Within B3LYP-D4/C-PCM with no outer waters, the aqueous [Ru(C$_{7}$H$_{3}$NO$_{4}$)(H$_{2}$O)$_{3}$]⁺ ion (distorted octahedral, doublet, ligand bound by 2 carboxyl O and 1 ring N; ligand, in any protonation state: dipicolinate) is found to have a bond length d(Ru–N) to the ligand's ring donor atom of 1.967 Å, a r(Ru–O_carboxyl) of 2.036 Å, a shortest Ru–O$_{w}$ bond distance of 2.078 Å and a d$_{max}$(Ru–OH2) of 2.116 Å. Within B3LYP-D4/C-PCM with no outer waters, the aqueous species Ru(C$_{7}$H$_{6}$N$_{2}$)(OH)(H$_{2}$O)$_{4}$²⁺ (octahedral, doublet, ligand bound by 1 ring N, protonated at ring N; ligand, in any protonation state: benzimidazole) is found to have a bond length d(Ru–N) to the ligand's ring donor atom of 2.029 Å, a ruthenium–hydroxide bond length of 1.919 Å, a shortest Ru–O$_{w}$ bond distance of 2.107 Å and a d$_{max}$(Ru–OH2) of 2.128 Å. the aqueous species Ru(C$_{3}$H$_{4}$N$_{2}$)(H$_{2}$O)$_{5}$²⁺ (octahedral, singlet, ligand bound by 1 ring N, protonated at ring N; ligand, in any protonation state: pyrazole) was studied in B3LYP-D4/C-PCM with no outer waters, where its bond length d(Ru–N) to the ligand's ring donor atom equals 2.029 Å, its shortest Ru–O$_{w}$ bond distance equals 2.134 Å and its d$_{max}$(Ru–OH2) equals 2.175 Å.